Crystal & Symmetry & System & observed & Theory & Remark & Result \\
\hline
W3CrO12 & Pmm2 & - & - & GGA-PBEsol & - & density 6.128 g/cm³; mean distance to the nearest neighbour 1.773 Å; lattice constant a 5.207 Å; lattice constant b 10.42 Å; lattice constant c 3.972 Å; mean distance from the Cr site to its 5 nearest neighbours 1.744 Å \\
Zr2SSe3 & P3m1 & - & - & PBE+D3(BJ) & - & density 5.271 g/cm³; mean distance to the nearest neighbour 2.642 Å; lattice constant a 3.711 Å; lattice constant c 11.92 Å; mean distance from the Zr site to its 6 nearest neighbours 2.654 Å \\
CdMg4S5 & R3m & - & - & GGA-PBEsol & - & density 2.673 g/cm³; mean distance to the nearest neighbour 2.453 Å; lattice constant a 4.029 Å; lattice constant c 49.05 Å; mean distance from the Mg site to its 4 nearest neighbours 2.451 Å \\
hydrogen sulfide (H2S) & P4_2nm & - & H2S (phase not stated): density 1.12 g/cm³ (187.6 K, solid at melting point) & r2SCAN+D3(BJ) & - & density 1.324 g/cm³; mean distance to the nearest neighbour 1.351 Å \\
Ta3Cr3C4 & P3m1 & - & - & GGA-PBE & - & density 11.00 g/cm³; mean distance to the nearest neighbour 2.097 Å; lattice constant a 3.056 Å; lattice constant c 27.87 Å; mean distance from the Cr site to its first shell of neighbours 2.069 Å \\
silicon carbide (SiC) & P6_3/mmc & - & SiC (alpha, P63mc): density 3.15 g/cm³ (single crystal, whisker, from specific gravity) & GGA-PBEsol & - & density 3.965 g/cm³; mean distance to the nearest neighbour 2.033 Å; lattice constant a 2.859 Å; lattice constant c 4.744 Å; shortest distance from Si to another atom 2.033 Å \\
BiOF & Fddd & - & BiOF (E0_1 type, P4/nmm): density 9.1 g/cm³ & r²SCAN & - & density 8.653 g/cm³; mean distance to the nearest neighbour 2.302 Å; lattice constant a 7.993 Å; lattice constant b 8.210 Å; lattice constant c 11.41 Å; shortest distance from Bi to another atom 2.243 Å \\
Mn6FePd & Pm-3 & - & - & GGA-PBE & not the ground state & density 8.866 g/cm³; mean distance to the nearest neighbour 2.219 Å; lattice constant a 4.516 Å; mean distance from the Pd site to its 12 nearest neighbours 2.557 Å \\
SrFe2SnO6 & P4/mmm & - & - & GGA-PBE & - & density 6.058 g/cm³; mean distance to the nearest neighbour 2.079 Å; lattice constant a 3.840 Å; lattice constant c 7.696 Å; mean distance from the Sn site to its 12 nearest neighbours 2.707 Å \\
Nb2TaCN2 & I4mm & - & - & r²SCAN & - & density 10.26 g/cm³; mean distance to the nearest neighbour 2.152 Å; lattice constant a 3.135 Å; lattice constant c 13.39 Å; mean distance from the Ta site to its 6 nearest neighbours 2.204 Å \\
Hf2GeSiO8 & C2 & - & - & GGA-PBEsol & - & density 3.412 g/cm³; mean distance to the nearest neighbour 1.722 Å; lattice constant a 8.283 Å; lattice constant b 8.298 Å; lattice constant c 8.293 Å; β of the conventional cell 90.09 ° \\
CsCl-type ruthenium monosilicide & - & (110)-plane biaxial strain: +3% & unstrained RuSi (β, B2, Pm-3m): density 8.5 g/cm³ & GGA-PBEsol & - & density 8.416 g/cm³; mean distance to the nearest neighbour 2.503 Å; shortest distance from Ru to its first shell of neighbours 2.503 Å; longest distance from Ru to its first shell of neighbours 2.596 Å; strain normal to the (110) plane -2.590 % \\
AsSbCl3I3 & P3 & - & - & PBE+D3(BJ) & - & density 4.106 g/cm³; mean distance to the nearest neighbour 2.594 Å; lattice constant a 7.097 Å; lattice constant c 6.338 Å; mean distance from the As site to its 6 nearest neighbours 2.717 Å \\
HfSnCl8 & P2 & - & - & PBE+D3(BJ) & - & density 3.514 g/cm³; mean distance to the nearest neighbour 2.389 Å; lattice constant a 6.186 Å; lattice constant b 7.372 Å; lattice constant c 6.334 Å; β of the conventional cell 108.1 ° \\
potassium niobate (KNbO3) & Pm-3m & - & density 4.634 g/cm³ (cubic perovskite, calculated from crystal structure), a = 4.02 Å (E2_1 (perovskite type), listed as cubic, diffraction) & GGA-PBEsol & - & density 4.719 g/cm³; mean distance to the nearest neighbour 2.158 Å; lattice constant a 3.986 Å; mean distance from the K site to its 3 nearest neighbours 2.819 Å \\
Ti2MoCu3 & P3m1 & - & - & LDA & - & density 7.980 g/cm³; mean distance to the nearest neighbour 2.586 Å; lattice constant a 2.624 Å; lattice constant c 13.34 Å; mean distance from the Mo site to its 12 nearest neighbours 2.704 Å \\
Y3Au3Sb4 & I-43d & (001)-plane biaxial strain: +1.2% & unstrained Y3Au3Sb4 (I-43d): density 9.35 g/cm³ (directly measured density) & r²SCAN & - & density 9.058 g/cm³; mean distance to the nearest neighbour 2.863 Å; shortest distance from Sb to its first shell of neighbours 2.784 Å; longest distance from Sb to its first shell of neighbours 2.804 Å; strain normal to the (001) plane -0.954 % \\
MnCd2Al & Fm-3m & - & - & GGA-PBEsol & - & density 7.347 g/cm³ \\
CdFeC2O6 & R-3 & - & - & GGA-PBEsol & - & density 4.608 g/cm³; mean distance to the nearest neighbour 1.475 Å; lattice constant a 4.805 Å \\
As2Te2S & R3m & - & - & PBE+D3(BJ) & - & density 6.034 g/cm³; mean distance to the nearest neighbour 2.730 Å; lattice constant a 3.919 Å; lattice constant c 27.12 Å; mean distance from the As site to its first shell of neighbours 2.808 Å \\
CoIrPt2CuAl5 & Pm & - & - & GGA-PBEsol & - & density 10.54 g/cm³; mean distance to the nearest neighbour 2.537 Å; lattice constant a 6.659 Å; lattice constant b 2.964 Å; lattice constant c 6.706 Å; β of the conventional cell 90.44 ° \\
Sr2HfSnN4 & C2/m & - & - & GGA-PBEsol & - & density 7.702 g/cm³; mean distance to the nearest neighbour 2.327 Å; lattice constant a 11.78 Å; lattice constant b 3.330 Å; lattice constant c 5.875 Å; β of the conventional cell 98.68 ° \\
Mg2CrB6 & P6/mmm & - & - & GGA-PBEsol & - & density 3.477 g/cm³; mean distance to the nearest neighbour 1.954 Å; lattice constant a 3.003 Å; lattice constant c 10.12 Å; mean distance from the Cr site to its 12 nearest neighbours 2.281 Å \\
IrSi & Pm-3m & - & IrSi (Pnma): density 13.1 g/cm³ & GGA-PBE & - & density 13.49 g/cm³; mean distance to the nearest neighbour 2.602 Å; lattice constant a 3.004 Å; mean distance from the Si site to its 8 nearest neighbours 2.602 Å \\
rock-salt cadmium telluride & Fm-3m & - & CdTe (cubic, F-43m): density 5.86 g/cm³ & rev-vdW-DF2 & - & density 7.107 g/cm³; mean distance to the nearest neighbour 3.038 Å; lattice constant a 6.076 Å; mean distance from the Cd site to its 3 nearest neighbours 3.038 Å \\
Ge5Sn & Imm2 & - & - & GGA-PBE & - & density 5.161 g/cm³; mean distance to the nearest neighbour 2.524 Å; lattice constant a 4.177 Å; lattice constant b 12.54 Å; lattice constant c 5.921 Å; mean distance from the Sn site to its 4 nearest neighbours 2.662 Å \\
Al3B3N5As & P3m1 & - & - & rev-vdW-DF2 & - & density 3.663 g/cm³; mean distance to the nearest neighbour 1.732 Å; lattice constant a 2.798 Å; lattice constant c 17.28 Å; mean distance from the Al site to its first shell of neighbours 1.815 Å \\
Hg5S2Se3 & I-4m2 & - & - & GGA-PBE & - & density 7.414 g/cm³; mean distance to the nearest neighbour 2.651 Å; lattice constant a 4.359 Å; lattice constant c 30.74 Å; mean distance from the Hg site to its 4 nearest neighbours 2.668 Å \\
VMn3N & Pm-3m & - & - & GGA-PBE & - & density 7.362 g/cm³; mean distance to the nearest neighbour 2.019 Å; lattice constant a 3.728 Å; mean distance from the Mn site to its 2 nearest neighbours 1.864 Å \\
germanium telluride (GeTe) & P6_3/mmc & - & GeTe (rhombohedral, low-temperature, R3m): density 6.29 g/cm³ (x-ray density) & rev-vdW-DF2 & - & density 6.078 g/cm³; mean distance to the nearest neighbour 3.017 Å; lattice constant a 4.159 Å; lattice constant c 7.303 Å; shortest distance from Ge to another atom 3.017 Å \\
Pb3Si2C & I-4m2 & - & - & LDA & - & density 7.642 g/cm³; mean distance to the nearest neighbour 2.495 Å; lattice constant a 4.118 Å; lattice constant c 17.68 Å; mean distance from the Pb site to its 4 nearest neighbours 2.537 Å \\
SiTi & I-4m2 & - & SiTi (FeB type, Pnma): density 4.34 g/cm³ & GGA-PBEsol & - & density 4.077 g/cm³; lattice constant c 2.688 Å; mean distance from the Ti site to its 6 nearest neighbours 2.557 Å \\